DFT results

- ordered Sn₀.₅Si₀.₁₂₅Ge₀.₃₇₅ (P3m1), (0001) plane strained biaxially by +1.5%: PBEsol density of states within about 0.2 eV of the Fermi energy 0.107 states/eV per atom, elastic strain energy 3.801 meV atom⁻¹, mean biaxial stress (tension positive) 1.565 GPa
- ordered Cd₀.₅Zn₀.₅SnO₂ (P4mm), at 1.5 gigapascals: LDA harmonic average of the effective mass of holes over crystal directions 1.094 m_e
- BaPb₂Sn₃O₉ (P4/mmm), +4.5% uniaxial strain parallel to [110]: r2SCAN+rVV10 (remark: doubtful) harmonic average of the effective mass of holes over crystal directions 1.411 m_e
- GaBNP (P6̄m2), +2.4% uniaxial strain parallel to [112̄0]: PBE+D3(BJ) elastic strain energy 9.356 meV atom⁻¹, uniaxial stress (+ tensile, − compressive) 8.402 GPa
- ordered CsCuBr₁.₅Cl₁.₅ (Fmm2), at the lattice parameters of Cs₂Au₂Br₃Cl₃: PBE+D3(BJ) computed Eg^dir 0.448 eV
- InVN2Cl2 (Cm), -2% biaxial strain in the (100) plane: LDA elastic strain energy 5.865 meV atom⁻¹, mean biaxial stress (tension positive) -2.814 GPa
- BaIn₄Si₃ (P4/mmm), +2.4% uniaxial strain parallel to [100]: PET-MAD-S 1.6 (machine-learned potential) elastic strain energy 0.908 meV atom⁻¹, uniaxial stress (+ tensile, − compressive) 0.487 GPa
- SnS₂ (stannic sulfide), nanosheet, biaxial in-plane strain ε = +3%: PBE+D3(BJ) lowest optical phonon frequency at Γ (imaginary shown as negative) 188.1 cm-1